| formula | space group | case | theory | result |
|---|---|---|---|---|
| niobium selenide (NbSe2) | - | nanosheet | MS2 | work function 5.02 eV |
| tungsten molybdenum nitride (WMo3N4) | #10 | (010) biaxial strain, ε = -1.2% | r2SCAN | a-axis length 4.866 Å; unit-cell edge length b 2.874 Å; c-axis lattice parameter 5.628 Å; mass per unit volume 11.13 g/cm3; average nearest-neighbor distance 2.153 Å; d_min(Mo–first shell) 2.151 Å |
| B1 Os2 Sb1 | #4 | - | PBE | average volume per atom 16.3 Å^3/atom |
| CsAuSe | Cmcm | +3.6% uniaxial strain along [100] | HSE06@PBE | computed min. direct gap 2.744 eV |